DFT results

crystal, symmetry, system, functional, result, measured
GaNTi3, #63, "(001) face, outermost layer TiGa, subsurface Ti", r2SCAN meta-GGA, work function 4.18 eV, -
wurtzite AsGa, #186, "(11-20) face, outermost layer AsGa, subsurface AsGa", r2SCAN meta-GGA, specific surface energy 0.63 J/m^2, "AsGa (F-43m): surface energy = 0.76 J/m² (single crystal, (110) face, double cantilever beam)"